AsGa3In2P4 (Cm, no. 8), at 6 GPa by r2SCAN → hole mass (harmonic mean over directions) 0.232 m_e